Simulation summary

1. amorphous In-Zn-O with In:Zn = 5:1, In atom (bonded to 5 O and 1 H; to 5 O without the defect; 1.82 Å from the defect) at an O vacancy holding one H (charge -1; as H on metal; the missing O was bonded to 3 In; nearest metals In at 1.8 Å, In at 2.1 Å, In at 2.4 Å, In at 3.4 Å and In at 3.6 Å): LAK on r2SCAN geometries (remark: such values missed their lab check, which had only other elements; a learned potential made the glass; it may ionize in a larger cell; metals trap two of the electrons, and in HSE06 such forms are almost never as stable as charge +1) ¹¹⁵In quadrupolar coupling constant C_Q -123 MHz
2. an O vacancy near the interface of orthorhombic HfO2(100) on amorphous SiO2, 2.1 Å into the amorphous SiO2 from interface 2, at a site bonded to 2 Si, Fermi level at the VBM of orthorhombic HfO2, against O2 molecules: HISS (remark: one site in one model; not checked against measurements) formation energy (q = +1) 4.46 eV, formation energy (q = 0) 5.59 eV
3. H<sub>3</sub>PO<sub>4</sub> attack on a GaCl<sub>2</sub>(H<sub>2</sub>O)-OGa(OH)<sub>2</sub>(H<sub>2</sub>O) cluster representing Ga<sub>2</sub>O<sub>3</sub> with Ga–O bond rupture in aqueous medium, explicit solvation by 3 further H2O, 1 mol dm⁻³ etchant, mechanism in which the metal first coordinates the new ligand: ωB97M-V/SMD//B3LYP-D4 (remark: this method missed its lab check; a structure keeps a stray imaginary mode; includes the metal's uptake of water; the metal may hold too few waters; forms with a further bridge, which can be much lower, were left out) electronic energy of the intermediate (bond intact, new non-water ligand on the metal) relative to separated reactants -107.5 kJ mol⁻¹
4. the reaction Al(CH3)3* → Al(CH3)2* + CH3* on Al-terminated θ-CuAl2(001) precovered with 2.2 dmap per nm², 1.83 nm² cell, dmap: 1-dimethylamino-2-propoxide: RPBE//rev-vdW-DF2 (remark: this method puts whole depositions too far uphill; the surface itself rearranges) energy change of the surface reaction, each species adsorbed on its own 1.06 eV
5. Si(100)-(2×1), with one H on each dimer atom, etch step (*Si)2(*SiH)SiF + HF(g) + H2O(g) → (*Si)2SiF2 + *SiH2 + H2O(g) (HF breaking the Si-Si dimer bond, with H2O as the proton's relay; doped with As; As in place of a subsurface Si, two bonds from the site), 1.18 nm² cell: rev-vdW-DF2//r2SCAN+rVV10 (remark: r2SCAN+rVV10 missed its lab check on barriers; a higher saddle may lie on the way; a state is metallic, and so sensitive to the k-mesh; for very heavy doping, and the dopant's effect is uncertain by about 0.1 eV; the saddle covers only part of the step) forward barrier from the adsorbed state 1.18 eV
6. W (Im-3m), ordered alloy with As on 1 of 16 W sites, neutral W15As cell of symmetry Pm-3m, in tension along [100], other stresses relaxed: r²SCAN lateral strain normal to both the tensile axis and [010] at 1% elongation -0.3 %, lateral strain normal to both the tensile axis and [010] at 2.5% elongation -0.8 %, lateral strain normal to both the tensile axis and [010] at 5% elongation -1.5 %, lateral strain normal to both the tensile axis and [010] at 7.5% elongation -2.3 %, lateral strain normal to both the tensile axis and [010] at 10% elongation -3.1 %, lateral strain normal to both the tensile axis and [010] at 12.5% elongation -3.9 %
7. interstitial hydrogen near the SiO<sub>2</sub>/Si(111) heterointerface, 2.0 Å from interface 1 in a-SiO<sub>2</sub>, bonded to 1 O for q = +1 and to 1 Si for q = -1: TASK (remark: one site in one model; its rebonding leaves an atom further out short of a bond; the defect moves or rebonds away from this site; its depth differs with its charge; the same calculation in HSE06 missed its lab check) U_eff = E(q+1) + E(q−1) − 2E(q) at q = 0 1.67 eV
8. Ga_As substitutional defect near the HfO<sub>2</sub>/GaAs(110) interface, GaAs side of interface 1 (upper (110) face, against HfO<sub>2</sub>), 3.1 Å deep, coordinated by 4 Ga: r²SCAN (remark: one site in one model; a metastable level in HSE06; the same calculation in HSE06 missed its lab check) ε(0/-1) − E<sub>VBM</sub>, GaAs 0.50 eV, ε(-1/-2) − E<sub>VBM</sub>, GaAs 0.37 eV